| formula | system | theory | remark | result |
|---|---|---|---|---|
| aqueous-phase reaction Ge(OH)3-OGe(OH)3 + H2C2O4 breaking the Ge-O bond (cluster model of GeO2) | 3 further explicit waters, etchant at 1 mol/L, associative path | LC-ωPBE-D3(BJ)/SMD//B3LYP-D4 | this method missed its lab check | Gibbs free energy of association of the separated reactants into the reactant complex at 25 °C 26.9 kJ mol⁻¹; ΔG of TS1 for Ge-O bond formation at 25 °C with respect to the separate reactants 59.7 kJ mol⁻¹; Gibbs free energy at 25 °C of adduct intermediate Int1 referenced to the infinitely separated reactants 37.0 kJ mol⁻¹; free energy of intermediate 2 (an adduct) with respect to the isolated reactants at 25 °C 22.4 kJ mol⁻¹; ΔG(25 °C) for separated reactants → TS3 (H transfer accompanying Ge–O formation) 46.1 kJ mol⁻¹; relative free energy ΔG of the adduct INT3 at 25 °C with the separated reactants as reference 6.6 kJ mol⁻¹ |
| H2O2 oxidation of the Si–H bond of the Si model cluster SiH(SiH3)2–H in water | 2 further explicit waters, etchant at 1 mol/L, multistep oxidation | ωB97M-V/SMD//B3LYP-D4 | this method missed its lab check | Gibbs free energy of association of the separated reactants into the reactant complex at 25 °C 29.2 kJ mol⁻¹; ΔG of TS1 for Si-O bond formation at 25 °C with respect to the separate reactants 118.3 kJ mol⁻¹; Gibbs energy of the addition intermediate at 25 °C measured from the isolated reactants 112.5 kJ mol⁻¹; relative free energy ΔG of transition state 2 (H–O formation with rupture of Si–H and O–O) at 25 °C with the separated reactants taken as zero 142.3 kJ mol⁻¹; product-complex free energy at 25 °C, referenced to the free reactants -389.4 kJ mol⁻¹ |
| hydrolytic cleavage of the molybdenum–oxygen bond of the MoO3 model compound MoO2(OH)-OMoO2OH by H3O⁺ in aqueous acid | 6 further explicit waters, etchant at 1 mol/L, hydrolysis | ωB97M-V/C-PCM//B3LYP-D4 | this method missed its lab check; includes the metal's uptake of water; the metal may hold too few waters; forms with a further bridge, which can be much lower, were left out | Gibbs free energy of association of the separated reactants into the reactant complex at 25 °C -39.2 kJ mol⁻¹; Gibbs energy of activation Δ‡G from separated reactants (molybdenum–oxygen bond cleavage, T = 25 °C) 7.9 kJ mol⁻¹; product-complex free energy at 25 °C, referenced to the free reactants -3.0 kJ mol⁻¹ |
| breaking of the Ga-As bond in a cluster model of GaAs, Ga(OH)2(H2O)-AsH2, on reaction with HF in the aqueous phase | no further explicit waters, etchant at 1 mol/L, a path on which the metal first binds the new group | PBE0-D3(BJ)/SMD//B3LYP-D4 | this method missed its lab check; includes the metal's uptake of water; the metal may hold too few waters | Gibbs free energy of association of the separated reactants into the reactant complex at 25 °C -16.7 kJ mol⁻¹; relative free energy of the first TS at 25 °C (Ga–F formation, Ga–O rupture and H transfer, separated reactants taken as zero) 21.1 kJ mol⁻¹; relative Gibbs energy of intermediate 1 (bond intact, new group other than H2O on the metal center, 25 °C, separated reactants = 0) -41.2 kJ mol⁻¹; Gibbs free energy of TS2 (2 H transfers) relative to the separated reactants at 25 °C 36.4 kJ mol⁻¹; G(INT2) − G(separated reactants) at 25 °C (bond intact, new non-aqua ligand on the metal) -15.6 kJ mol⁻¹; product-complex free energy at 25 °C, referenced to the free reactants -13.7 kJ mol⁻¹ |
| breaking of the Ti-O bond in a cluster model of TiO2, Ti(OH)3-OTi(OH)3, on reaction with HF in the aqueous phase | 4 further explicit waters, etchant at 1 mol/L, a path on which the metal first binds the new group | ωB97M-V/C-PCM//B3LYP-D4 | this method missed its lab check; includes the metal's uptake of water; the metal may hold too few waters; forms with a further bridge, which can be much lower, were left out | Gibbs free energy of association of the separated reactants into the reactant complex at 25 °C -7.0 kJ mol⁻¹; ΔG of TS1 for Ti-F bond formation at 25 °C with respect to the separate reactants 5.7 kJ mol⁻¹; intermediate free energy referenced to the free reactants (bond not yet broken, entering group other than water bonded to the metal, 25 °C) -58.5 kJ mol⁻¹; ΔG‡(TS2) with respect to the separated reactants for Ti–O bond scission at 25 °C -6.6 kJ mol⁻¹; product-complex free energy at 25 °C, referenced to the free reactants -12.3 kJ mol⁻¹ |
| Si-Si oxidation step for SiGeSn in aqueous H2O2 (cluster model: Si(SiH3)(SnH3)(OH)-SiH3) | 3 further explicit waters, etchant at 1 mol/L, multistep oxidation | ωB97M-V/SMD//B3LYP-D4 | this method missed its lab check | Gibbs free energy of association of the separated reactants into the reactant complex at 25 °C 23.2 kJ mol⁻¹; first transition-state free energy with respect to infinitely separated reactants (silicon–oxygen bond formation and hydrogen transfer, 25 °C) 66.0 kJ mol⁻¹; Gibbs energy of the addition intermediate at 25 °C measured from the isolated reactants 65.2 kJ mol⁻¹; ΔG(TS2) vs. separated reactants (Si–O forming, Si–Si and O–O breaking, 2 H transfers, 25 °C) 112.9 kJ mol⁻¹; product-complex free energy at 25 °C, referenced to the free reactants -498.9 kJ mol⁻¹ |
| aqueous cleavage of the Si-C bond of Si(OH)F2-CH2SiH3 (a cluster model of SiC or SiCO) by F⁻ with NH4⁺ | 3 further explicit waters, etchant at 1 mol/L, its parts already together, associative path | LC-ωPBE-D3(BJ)/SMD//B3LYP-D4 | this method missed its lab check | Gibbs free energy of association of the separated reactants into the reactant complex at 25 °C 16.5 kJ mol⁻¹; ΔG of TS1 for Si-F bond formation at 25 °C with respect to the separate reactants 24.0 kJ mol⁻¹; Gibbs energy of the addition intermediate at 25 °C measured from the isolated reactants 10.3 kJ mol⁻¹; G(TS2) − G(separated reactants), Si–O forming, Si–C breaking, H transfer, 25 °C 142.6 kJ mol⁻¹; product-complex free energy at 25 °C, referenced to the free reactants -85.0 kJ mol⁻¹ |
| Ge-Ge bond cleavage in Ge(GeH3)(OH)2-GeH3 (a cluster model of germanium) by HF2⁻ in aqueous solution | 4 further explicit waters, etchant at 1 mol/L, associative path | ωB97M-V/SMD//B3LYP-D4 | this method missed its lab check | Gibbs free energy of association of the separated reactants into the reactant complex at 25 °C 17.4 kJ mol⁻¹; ΔG of TS1 for Ge-F bond formation at 25 °C with respect to the separate reactants 64.0 kJ mol⁻¹; Gibbs free energy at 25 °C of adduct intermediate Int1 referenced to the infinitely separated reactants 34.9 kJ mol⁻¹; ΔG(separated reactants → TS2) at 25 °C (H transfer with Ge–Ge bond breaking) 109.7 kJ mol⁻¹; relative Gibbs energy ΔG of INT2 (bond cleaved, incoming group bound to the central atom, 25 °C, separated reactants as zero) 107.4 kJ mol⁻¹; ΔG(TS3, H transfer) vs. separated reactants at 25 °C 118.1 kJ mol⁻¹ |